{"compound": "Rb2TeS4", "space_group": "C2/m", "method": "r2SCAN", "lattice thermal conductivity along a at 300 K by the Boltzmann equation in r2SCAN [W/(m K)]": 0.98, "lattice thermal conductivity along b at 300 K by the Boltzmann equation in r2SCAN [W/(m K)]": 0.81, "lattice thermal conductivity along c at 300 K by the Boltzmann equation in r2SCAN [W/(m K)]": 1.48, "free path beyond which half of the heat is carried at 300 K by the Boltzmann equation in r2SCAN [nm]": 9.1, "mean lattice thermal conductivity with one isotope of each element at 300 K by the Boltzmann equation in r2SCAN [W/(m K)]": 0.99, "share of the heat-carrying phonons' scattering that is by four-phonon collisions at 300 K by the Boltzmann equation in r2SCAN [%]": 12.8}
{"compound": "Cu2CdSnSe2S2", "space_group": "C2", "method": "r2SCAN", "lattice thermal conductivity along a at 300 K by the Boltzmann equation in r2SCAN [W/(m K)]": 4.14, "lattice thermal conductivity along b at 300 K by the Boltzmann equation in r2SCAN [W/(m K)]": 4.23, "lattice thermal conductivity along c at 300 K by the Boltzmann equation in r2SCAN [W/(m K)]": 4.58, "free path beyond which half of the heat is carried at 300 K by the Boltzmann equation in r2SCAN [nm]": 153.5, "mean lattice thermal conductivity with one isotope of each element at 300 K by the Boltzmann equation in r2SCAN [W/(m K)]": 4.29, "share of the heat-carrying phonons' scattering that is by four-phonon collisions at 300 K by the Boltzmann equation in r2SCAN [%]": 17.3}
{"compound": "chalcopyrite AgAlS2", "space_group": "I-42d", "method": "r2SCAN", "lattice thermal conductivity along a at 300 K by the Boltzmann equation in r2SCAN [W/(m K)]": 1.20, "lattice thermal conductivity along b at 300 K by the Boltzmann equation in r2SCAN [W/(m K)]": 1.20, "lattice thermal conductivity along c at 300 K by the Boltzmann equation in r2SCAN [W/(m K)]": 1.09, "free path beyond which half of the heat is carried at 300 K by the Boltzmann equation in r2SCAN [nm]": 6.9, "mean lattice thermal conductivity with one isotope of each element at 300 K by the Boltzmann equation in r2SCAN [W/(m K)]": 1.17, "share of the heat-carrying phonons' scattering that is by four-phonon collisions at 300 K by the Boltzmann equation in r2SCAN [%]": 30.9}
{"compound": "AgGa2AsTe2", "space_group": "I-4m2", "method": "r2SCAN+rVV10", "lattice thermal conductivity along a at 300 K by the Boltzmann equation in r2SCAN [W/(m K)]": 3.06, "lattice thermal conductivity along b at 300 K by the Boltzmann equation in r2SCAN [W/(m K)]": 3.06, "lattice thermal conductivity along c at 300 K by the Boltzmann equation in r2SCAN [W/(m K)]": 1.18, "free path beyond which half of the heat is carried at 300 K by the Boltzmann equation in r2SCAN [nm]": 18.0, "mean lattice thermal conductivity with one isotope of each element at 300 K by the Boltzmann equation in r2SCAN [W/(m K)]": 2.46, "share of the heat-carrying phonons' scattering that is by four-phonon collisions at 300 K by the Boltzmann equation in r2SCAN [%]": 24.0}